Computed values

[r²SCAN+rVV10//rev-vdW-DF2] reaction Ru(Me-amd)(CO)* → Ru(CO)* + Me-amd* on Ru(10-15), Me-amd: N,N'-dimethylacetamidinate (remark: the same calculation in rev-vdW-DF2 missed its lab check): activation energy from the adsorbed reactant = 0.53 eV
[rev-vdW-DF2] the reaction NHNH* → 2 NH* on Mo/N-terminated β-Mo2N(001) (remark: this method missed its lab check): activation energy from the adsorbed reactant = 1.15 eV, apparent activation energy relative to the gas-phase reactant = -2.46 eV
[rev-vdW-DF2] surface reaction CHCHC_ads → CCHC_ads + H_ads on Rh(111) with 2.0 × 10¹⁴ cm⁻² of preadsorbed CN, lateral cell area: 1.01 nm² (remark: this method missed its lab check on clean surfaces' barriers): activation energy from the adsorbed reactant = 0.82 eV, activation barrier for the back reaction starting from separately adsorbed products = 0.46 eV, transition-state energy relative to that on the clean surface, both referenced to the gas phase = 0.07 eV
[r²SCAN+rVV10//rev-vdW-DF2] C2H4* → 2 CH2* on Al/Co-terminated CoAl(110) (remark: the same calculation in rev-vdW-DF2 missed its lab check; the energy of spin polarization is rev-vdW-DF2's; the program warned about an electronic state; the slab's lower magnetic state isn't used): activation energy from the adsorbed reactant = 1.37 eV, apparent activation energy relative to the gas-phase reactant = -0.31 eV
[r²SCAN+rVV10//rev-vdW-DF2] the reaction HCHO* → CH2* + O* on Mo/Si-terminated tetragonal MoSi2(110) (remark: the same calculation in rev-vdW-DF2 missed its lab check): activation energy from the adsorbed reactant = 0.97 eV, apparent activation energy relative to the gas-phase reactant = -1.21 eV
[RPBE//rev-vdW-DF2] reaction Mo((CH3)3CN)2(N(CH3)2)* → Mo((CH3)3CN)(N(CH3)2)* + (CH3)3CN* on Mo(110) (remark: the saddle has no imaginary mode on a rigid slab): activation energy from the adsorbed reactant = 0.39 eV
[RPBE//rev-vdW-DF2] CH3N(CH3)CHCH(CH3)O loss from surface-bound Ni(CH3N(CH3)CHCH(CH3)O), with both fragments remaining adsorbed, on Ni/Si-terminated NiSi(111): activation energy from the adsorbed reactant = 0.75 eV
[r²SCAN+rVV10//rev-vdW-DF2] *CH3C(CH3)NCHC → *CH3C(CH2)NCHC + *H on CoSi2(111) (Si-terminated) (remark: the same calculation in rev-vdW-DF2 missed its lab check): activation energy from the adsorbed reactant = 0.78 eV
[optB88-vdW//rev-vdW-DF2] Co(0001)-mediated cleavage BHN(C(CH3)(NCH(CH3)2))(CH(CH3)2)_ads → iPr-amd_ads + BH_ads, iPr-amd: N,N'-diisopropylacetamidinate (remark: the same calculation in rev-vdW-DF2 missed its lab check): activation energy from the adsorbed reactant = 1.17 eV
[RPBE//rev-vdW-DF2] the reaction Ti(NH2)Br* → TiBr* + NH2* on N/Ti-terminated TiN(100) (remark: the top lies below the separated reactants or products): activation energy from the adsorbed reactant = 1.65 eV
[rev-vdW-DF2] Ta(NH2)F3* dissociation to Ta(NH)F3* + H* over ε-TaN(10-11) with N termination (remark: this method missed its lab check): activation energy from the adsorbed reactant = 1.07 eV
[optB88-vdW//rev-vdW-DF2] the reaction SiClI2* → SiClI* + I* on Si-terminated ZrSi2(021) (axes c < a < b) (remark: the same calculation in rev-vdW-DF2 missed its lab check): activation energy from the adsorbed reactant = 0.28 eV
[optB88-vdW//rev-vdW-DF2] F-transfer step from adsorbed WF4 to the W(110) surface, WF4* → WF3* + F* (remark: the same calculation in rev-vdW-DF2 missed its lab check): activation energy from the adsorbed reactant = 0.67 eV, apparent activation energy relative to the gas-phase reactant = -3.66 eV
[r²SCAN+rVV10//rev-vdW-DF2] dissociation of adsorbed Al(CH3)3 into adsorbed Al(CH3)2 and CH3 on mixed Al/Sc-terminated Al3Sc(111) precovered with 16.4 aluminum atoms per nm², lateral cell area: 1.16 nm² (remark: the same calculation in rev-vdW-DF2 missed its lab check on clean surfaces' barriers; the surface itself rearranges; an adsorbed state may be short-lived; only an estimate, as no saddle converged): activation energy from the adsorbed reactant = 0.07 eV
[optB88-vdW//rev-vdW-DF2] the reaction C2H5* → CH3* + CH2* on Si/Ti-terminated Ti5Si3(0001) (remark: the same calculation in rev-vdW-DF2 missed its lab check; the program warned about an electronic state): activation energy from the adsorbed reactant = 1.18 eV
[optB88-vdW//rev-vdW-DF2] TiBr4(a) → TiBr3(a) + Br(a) on the Si-terminated (111) face of TiSi2, Strukturbericht C54 (remark: the same calculation in rev-vdW-DF2 missed its lab check): activation energy from the adsorbed reactant = 0.23 eV, apparent activation energy relative to the gas-phase reactant = -0.75 eV
[RPBE//rev-vdW-DF2] the reaction IrH(PF3)3* → Ir(PF3)3* + H* on Ir(111) (remark: the top lies below the separated reactants or products): activation energy from the adsorbed reactant = -0.09 eV
[rev-vdW-DF2] reaction Ni(cyclo[C(CHCH3)CHCHCHCH])(EtCp)* → Ni(EtCp)* + cyclo[C(CHCH3)CHCHCHCH]* on Ni(111) (remark: this method missed its lab check): activation energy from the adsorbed reactant = 0.38 eV
[rev-vdW-DF2] the reaction CHCHC* → CHC* + CH* on Si-terminated tetragonal WSi2(112) (remark: this method missed its lab check; a much lower path may exist): activation energy from the adsorbed reactant = 2.28 eV
[RPBE//rev-vdW-DF2] formation of Pt(acac)* and acac* from Pt(acac)2* on Pt(111), acac: acetylacetonate (remark: DFT didn't follow the whole path; the saddle is mainly another motion than the bond's breaking; the reactant is unbound in this method, so this means little): activation energy from the adsorbed reactant = 0.65 eV
[optB88-vdW//rev-vdW-DF2] the reaction N2* → 2 N* on Al/Rh-terminated RhAl(110) (remark: the same calculation in rev-vdW-DF2 missed its lab check; a much lower path may exist): activation energy from the adsorbed reactant = 3.08 eV, apparent activation energy relative to the gas-phase reactant = 2.55 eV
[RPBE//rev-vdW-DF2] reaction Ni(CH2CHCH2)(Cp)* → Ni(cyclo[CCHCHCHCH])(CH2CHCH2)* + H* on Si-terminated NiSi2(111) precovered with 5.2 I per nm², lateral cell area: 1.15 nm² (remark: the surface itself rearranges; DFT didn't follow the whole path; the reactant is unbound in this method, so this means little): activation energy from the adsorbed reactant = 3.27 eV
[RPBE//rev-vdW-DF2] Si(CH3)(CHCH2)* dissociation into SiCHCH2* and CH3* on Cu(111): activation energy from the adsorbed reactant = 1.07 eV
[rev-vdW-DF2] surface decomposition of AlH(CH3)2I* to Al(CH3)2I* + H* on the Al termination of θ-CuAl2(001) (remark: this method missed its lab check): activation energy from the adsorbed reactant = 0.37 eV